We ran DFT-PBEsol on the band of the O-C stretch of CH3 bonded to O (the 2nd highest in wavenumber of 3 such; one mode per cell) at the reacting site before the step O-H* + O-Hf(OMe)3* → (O)2Hf(OMe)2* + MeOH (earlier: Hf(OMe)4 monomer binds at O-H and loses OMe as MeOH) on amorphous SiO2 with 4.1 OH/nm² (1.5 nm² surface cell) (remark: not checked against measurements; one small patch, and a learned potential made the glass; rough, from few k-points) and found that its IR intensity per cell summed over both in-plane directions is 370 km/mol.
When the band of the antisymmetric deformation of GeH3 bonded to Si (4 modes per cell) at the reacting site after the step Ge2H6(g) → GeH3* + GeH3* (at an adatom and the nearest rest atom (bare Si and bare Si)) on clean Si(111)-2×2 with adatoms (1.5 nm² cell) is calculated with DFT-PBEsol (remark: not checked against measurements; the product may have lower forms; rough, from few k-points), the IR intensity per cell summed over both in-plane directions is 190 km/mol.
We ran DFT-PBEsol on the band of the bend of CH bonded to two C and two Ru (mixed with the bend of CH bonded to two C and Ru; the higher in wavenumber of 2 such; one mode per cell) at the reacting site after the step RuCp2 → Ru(C5H5)* + C5H5* on clean Ru(0001) surface (1.0 nm² surface cell) (remark: not checked against measurements; the product may have lower forms) and found that its IR intensity per cell with the field normal to the surface is 0.1 km/mol.
We ran r²SCAN+rVV10 on the band of the O-H stretch of hydrogen-bonded OH bonded to two Hf (the higher in wavenumber of 2 such; one mode per cell) at the reacting site after the step O-H* + (O)2HfCl2* → (O)3HfCl* + HCl (earlier: HfCl4 binds at O-H and loses Cl as HCl, then the grafted group loses Cl as HCl to another O-H; one surface proton had also moved) on hydroxylated (001) surface of monoclinic HfO2 with 7.6 bridging OH groups per nm² (1.1 nm² surface cell) (remark: not checked against measurements; the product may have lower forms) and found that its IR intensity per cell with the field normal to the surface is 4.1 km/mol.
When the band of the C-H stretch of CH2 bonded to two C (the lower in wavenumber of 2 such; one mode per cell) at the reacting site after the step Ru(chd)(CO)3 → Ru(chd)(CO)2* + CO (chd = 1,3-cyclohexadiene) on β-Si3N4(0001) with 6.0 NH2 and 6.0 NH per nm² (1.5 nm² cell) is calculated with r²SCAN+rVV10 (remark: not checked against measurements; the product may have lower forms), the IR intensity per cell with the field normal to the surface is 0.6 km/mol.
We ran r²SCAN+rVV10 on the band of the umbrella of CH3 bonded to C (mixed with the antisymmetric deformation of CH3 bonded to C; the lower in wavenumber of 2 such; 2 modes per cell) at the reacting site after the step ZnEt2 → ZnEt* + Et* on clean Mo(110) surface (1.1 nm² surface cell) (remark: not checked against measurements; the product may have lower forms) and found that its IR intensity per cell with the field normal to the surface is 5.5 km/mol.
We ran rev-vdW-DF2 on the band of the Hf-Cl stretch of Cl bonded to Hf (the higher in wavenumber of 2 such; one mode per cell) at the reacting site after the step S-H* + HfCl4 → S-HfCl3* + HCl on Ge(100)-(2×1), with one SH and one H on each dimer, and every SH on the same side of the row (1.3 nm² cell) (remark: not checked against measurements; the product may have lower forms) and found that its IR intensity per cell with the field normal to the surface is 39 km/mol.
We ran r²SCAN+rVV10 on the band of the wag of CH2 bonded to C and N (mixed with the umbrella of CH3 bonded to C; 2 modes per cell) at the reacting site before the step O-SiH2(NEt2)* + H2O → O-SiH2(OH)* + HNEt2 (earlier: SiH2(NEt2)2 binds at O-H and loses NEt2 as HNEt2) on amorphous InGaZnO4 with 6.9 OH/nm² (1.2 nm² surface cell) (remark: not checked against measurements; one small patch, and a learned potential made the glass) and found that its IR intensity per cell with the field normal to the surface is 8.6 km/mol.